Simulation summary

Crystal; Space group; Theory; Result; measured
BiSbSeBr; R-3m; r²SCAN+rVV10; "density 6.38 g/cm^3; E_hull (compound itself excluded from the hull) 19 meV per atom; E_coh 2.84 eV atom⁻¹"; -
Mn2La2RbO7; I4/mmm; r²SCAN+U; "density 6.26 g/cm^3; E_hull (compound itself excluded from the hull) 61 meV per atom; electronic density of states at the Fermi level N(EF) 0.09 per eV per atom"; -
PdY2BaO5; P4/mbm; r²SCAN; "density 6.67 g/cm^3; E_hull (compound itself excluded from the hull) 7 meV per atom; E_coh 6.12 eV atom⁻¹"; -
ScTe2; Immm; r²SCAN+U+rVV10; "density 6.15 g/cm^3; E_hull (compound itself excluded from the hull) 56 meV per atom; electronic density of states at the Fermi level N(EF) 0.28 per eV per atom"; -
Ni5GeO10B2; Pmc21; r²SCAN+U; "density 5.44 g/cm^3; E_hull (compound itself excluded from the hull) 48 meV per atom"; -
Pd2SbTe; P-6m2; r²SCAN; "density 9.03 g/cm^3; E_hull (compound itself excluded from the hull) 7 meV per atom; E_coh 3.65 eV atom⁻¹; electronic density of states at the Fermi level N(EF) 0.49 per eV per atom"; -
N-Nb2O5; C2/m; r²SCAN; "density 4.46 g/cm^3; E_hull (compound itself excluded from the hull) -71 meV per atom; E_coh 6.75 eV atom⁻¹"; "Nb2O5 (monoclinic): density = 4.6 g/cm³; Nb2O5 (phase not stated): cohesive energy = 6.79 eV per atom"
InZnAsTe; I212121; r²SCAN; "density 5.57 g/cm^3; E_hull (compound itself excluded from the hull) 38 meV per atom; E_coh 2.69 eV atom⁻¹"; -
CdHg2Te2S; Cmc21; r²SCAN+rVV10; "density 7.10 g/cm^3; E_hull (compound itself excluded from the hull) 56 meV per atom; E_coh 2.13 eV atom⁻¹"; -
WO3; P21/c; r²SCAN+rVV10; "density 7.56 g/cm^3; E_hull (compound itself excluded from the hull) -68 meV per atom; E_coh 6.54 eV atom⁻¹"; WO3 (triclinic, P-1): density = 7.16 g/cm³, cohesive energy = 6.3084 eV per atom (0 K)
AlZn2AgTe4; I-42m; r²SCAN+rVV10; "density 5.52 g/cm^3; E_hull (compound itself excluded from the hull) 5 meV per atom; E_coh 3.00 eV atom⁻¹"; -
SnS2O6F2; P21/c; r²SCAN+rVV10; "density 3.38 g/cm^3; E_hull (compound itself excluded from the hull) 47 meV per atom; E_coh 4.20 eV atom⁻¹"; -